Computed values

Task: estimate the PET-OMAD-S (machine-learned potential) result for Cu3GaAl2Se6 [C2].
Answer: bulk modulus 69 GPa